DFT results

| Formula | Case | Functional | Remark | Result |
|---|---|---|---|---|
| bare Cu(110) | reaction Ru(tmm)(CO)3 → Ru(CO)3* + tmm* (Ru(tmm)(CO)3 = tricarbonyl(trimethylenemethane)ruthenium), 1.08 nm² cell | RPBE//r2SCAN+rVV10 | r2SCAN+rVV10 missed its lab check on barriers; a higher saddle may lie on the way; crowded by its periodic images; the adsorbed molecule has a nearly broken bond | activation energy from the adsorbed state 0.31 eV |
| methylated amorphous SiO2 (a model of SiOCH), with 2.8 Si-CH3 and 1.4 OH per nm², carrying the product of O-H* + Ru(EtCp)(NC4H4) → O-Ru(EtCp)* + pyrrole | H2 adsorbed, 1.45 nm² periodic slab model | transition-state theory on HSE06-D3(BJ)//r2SCAN+rVV10 | not checked against measurements; one patch of a glass that a learned potential made; the reference surface relaxed to a lower form; the slab may have a lower form | activation energy of non-dissociative desorption at 250 °C (Arrhenius) 0.50 eV; log10[k$_{des}$,mol (s⁻¹)] at 150 °C 9.4; log10[k$_{des}$,mol (s⁻¹)] at 250 °C 10.5; log10[k$_{des}$,mol (s⁻¹)] at 350 °C 11.3; log10[k$_{des}$,mol (s⁻¹)] at 450 °C 11.8 |
| bare Ru(0001) | reaction [C4H6O2]H* + RuO4 → [C4H6O2]ORuO2(OH)* at a full inhibitor layer of butanoic acid (bound by nPrCOOH → C4H7O2* + ½ H2; 6.3 per nm²), less one molecule per cell,, 1.57 nm² cell, gas at 10 Pa | transition-state theory on rev-vdW-DF2//r2SCAN+rVV10 | not checked against measurements; an unconfirmed saddle; the adsorbed precursor is ionized, so this holds only at about one per cell; with estimated vibrations | base-10 logarithm of the per-site net rate in s⁻¹ at 150 °C, assuming no competing reactions -9.0; base-10 logarithm of the per-site net rate in s⁻¹ at 250 °C, assuming no competing reactions -7.4; base-10 logarithm of the per-site net rate in s⁻¹ at 350 °C, assuming no competing reactions -6.5 |
| amorphous HfO$_2$ with 6.7×10¹⁴ OH/cm² | ZrCl4 adsorbed on a full inhibitor layer of aniline (bound by aniline + OH* → C6H6N* + H2O; 4.2 per nm²), less one molecule per cell,, 1.19 nm² periodic slab model | transition-state theory on rev-vdW-DF2//r2SCAN+rVV10 | not checked against measurements; one patch of a glass that a learned potential made; with estimated vibrations | activation energy of non-dissociative desorption at 250 °C (Arrhenius) 1.29 eV; log10[k$_{des}$,mol (s⁻¹)] at 150 °C 2.8; log10[k$_{des}$,mol (s⁻¹)] at 250 °C 5.7; log10[k$_{des}$,mol (s⁻¹)] at 350 °C 7.7 |
| clean Mo(110) | MoCl5 adsorbed on a full inhibitor layer of FC6H4NH2 (bound by FC6H4NH2 → C6H5NF* + ½ H2; 2.6 per nm²), less one molecule per cell,, 1.54 nm² surface unit cell, gas-phase pressure of 10 Pa | transition-state theory on optB88-vdW//r2SCAN+rVV10 | not checked against measurements; its electronic state is in doubt; with estimated vibrations | log10 of the equilibrium site occupancy (fraction of sites) by the intact molecule at 400 °C, neglecting reactions 0.0 |
| W(110), with half a layer of O in threefold hollows (2×1) | reaction MoO2Cl2 → MoO2Cl* + Cl* at a full inhibitor layer of (dimethylamino)trimethylsilane (bound by SiMe3(NMe2) → SiC3H9* + C2H6N*; 1.2 per nm²), 1.70 nm² cell | rev-vdW-DF2//r2SCAN+rVV10 | not checked against measurements; an unconfirmed saddle | ΔE$_{TS}$ (vs. separated reactants) -1.57 eV; activation energy from the adsorbed state 0.15 eV; transition-state energy difference between the inhibited and uninhibited surfaces (inhibited − uninhibited, each at its best site) 0.18 eV |
| bare (100) face of TiN | reaction [C6H6N]* + GaMe3 → Me* + [C6H6N]GaMe2 (GaMe3 = trimethylgallium) at a full inhibitor layer of aniline (bound by aniline → C6H6N* + ½ H2; 4.5 per nm²), less one molecule per cell,, 1.78 nm² periodic slab model | optB88-vdW//r2SCAN+rVV10 | not checked against measurements | ΔE$_{TS}$ (vs. separated reactants) 0.06 eV; activation energy from the adsorbed state 0.97 eV; energy of the adsorbed products relative to the separated reactants 0.01 eV; E(separated products) − E(separated reactants) 1.47 eV |
| clean Co(0001) | reaction Ru(tmm)(CO)3 → Ru(tmm)(CO)2* + CO* (Ru(tmm)(CO)3 = tricarbonyl(trimethylenemethane)ruthenium) at a full inhibitor layer of ethanol (bound by EtOH → C2H5O* + ½ H2; 5.4 per nm²), less one molecule per cell,, 1.47 nm² surface unit cell, gas-phase pressure of 10 Pa | transition-state theory on rev-vdW-DF2//r2SCAN+rVV10 | not checked against measurements; from a constrained structure, not a true saddle; the product can fall back, so it assumes a further step that takes 1 s; the reference layer relaxed to a lower form; the top may be a constrained point on the way into the layer; with estimated vibrations | base-10 logarithm of the per-site net rate in s⁻¹ at 150 °C, assuming no competing reactions -11.1 |